Calculated properties

Crystal; Case; Method; Remark; Result
gaseous CuCp(PF3)⁺; doublet, cation of: (cyclopentadienyl)(trifluorophosphine)copper; ωB97X-D3(BJ); -; zero point energy (ZPE) 2.498 eV
gaseous BCl2Br; name: bromodichloroborane; ωB97X-D3(BJ); -; zero point energy (ZPE) 0.198 eV
gaseous ScCl3(PH3)⁻; doublet, anion of: trichloro(phosphine)scandium; ωB97X-D3(BJ); -; "zero point energy (ZPE) 0.809 eV; lowest harmonic vibrational wavenumber 40 cm⁻¹; highest harmonic frequency 2477 cm⁻¹"
gaseous HfCl4(C2H4)⁺; doublet, in loosely held pieces, cation of: tetrachloro(ethylene)hafnium; ωB97X-D3(BJ); DFT may falsely share the charge between the ion's pieces; zero point energy (ZPE) 1.562 eV
gaseous Mo(PF3)3; name: tris(trifluorophosphine)molybdenum; ωB97X-D3(BJ); -; zero point energy (ZPE) 0.902 eV
gaseous i-C4H10; name: isobutane; ωB97X-D3(BJ); -; zero point energy (ZPE) 3.603 eV
gaseous Te(NH2)(NEtMe)⁺; doublet, cation of: amido(ethylmethylamido)tellurium; ωB97X-D3(BJ); the ion is at best metastable; zero point energy (ZPE) 3.727 eV
gaseous BH(NH2)⁺; singlet, cation of: amidohydridoboron; ωB97X-D3(BJ); -; "zero point energy (ZPE) 0.989 eV; lowest harmonic vibrational wavenumber 577 cm⁻¹; highest harmonic frequency 3554 cm⁻¹"
gaseous Al(iPr)Cl⁻; singlet, anion of: chloro(isopropyl)aluminium; ωB97X-D3(BJ); -; zero point energy (ZPE) 2.537 eV
gaseous NbOCl3⁺; doublet, cation of: trichlorooxoniobium; ωB97X-D3(BJ); -; "zero point energy (ZPE) 0.178 eV; lowest harmonic vibrational wavenumber 62 cm⁻¹; highest harmonic frequency 736 cm⁻¹"
gaseous Mo(PhEt)(CO)⁺; doublet, cation of: carbonyl(ethylbenzene)molybdenum; ωB97X-D3(BJ); -; zero point energy (ZPE) 4.569 eV
gaseous La(vinyl)Cl2⁻; doublet, anion of: dichloro(vinyl)lanthanum; ωB97X-D3(BJ); -; "zero point energy (ZPE) 1.129 eV; lowest harmonic vibrational wavenumber 32 cm⁻¹; highest harmonic frequency 3120 cm⁻¹"
gaseous SiHMe(OEt)⁺; singlet, cation of: ethoxohydrido(methyl)silicon; ωB97X-D3(BJ); -; zero point energy (ZPE) 3.181 eV
gaseous Ta(NMe2)4; name: tetrakis(dimethylamido)tantalum; ωB97X-D3(BJ); -; zero point energy (ZPE) 8.920 eV
gaseous GeH2; name: germylene; ωB97X-D3(BJ); -; zero point energy (ZPE) 0.304 eV
gaseous SiH3(OiPr); name: isopropoxysilane; ωB97X-D3(BJ); -; zero point energy (ZPE) 3.390 eV
gaseous InCl2(NMe3); name: dichloro(trimethylamine)indium; ωB97X-D3(BJ); -; zero point energy (ZPE) 3.431 eV
gaseous SiF3(dmae); name: (2-dimethylaminoethoxy)trifluorosilane; ωB97X-D3(BJ); -; zero point energy (ZPE) 4.305 eV
gaseous NbF2Cl; name: chlorodifluoroniobium; ωB97X-D3(BJ); -; zero point energy (ZPE) 0.134 eV
gaseous Sb(CF3)2⁺; singlet, rearranged, cation of: bis(trifluoromethyl)antimony; ωB97X-D3(BJ); -; zero point energy (ZPE) 0.722 eV
gaseous YOCl⁺; doublet, cation of: chlorooxoyttrium; ωB97X-D3(BJ); -; zero point energy (ZPE) 0.073 eV
gaseous MnI; name: manganese monoiodide; ωB97X-D3(BJ); -; "zero point energy (ZPE) 0.015 eV; harmonic wavenumber (ωe) 247 cm⁻¹"
gaseous BMe3(OH2)⁺; doublet, cation of: aquatrimethylboron; ωB97X-D3(BJ); -; zero point energy (ZPE) 3.770 eV
gaseous SiCl2(PH3)⁻; doublet, in loosely held pieces, anion of: dichloro(phosphine)silicon; ωB97X-D3(BJ); -; "zero point energy (ZPE) 0.762 eV; lowest harmonic vibrational wavenumber 43 cm⁻¹; highest harmonic frequency 2490 cm⁻¹"